Calculated properties

| formula | symmetry | method | calculated excess of the least direct gap over the band gap by DD-RSH-CAM [eV] |
|---|---|---|---|
| MgIn2Se4 | Imma | DD-RSH-CAM with spin-orbit coupling | 0.02 |
| Rb2ZnTiO4 | I-4 | DD-RSH-CAM with spin-orbit coupling | 0.07 |
| Cs2AgAlP2 | Ibam | DD-RSH-CAM with spin-orbit coupling | 0.10 |
| CuGaI4 | I-4 | DD-RSH-CAM with spin-orbit coupling | 0.20 |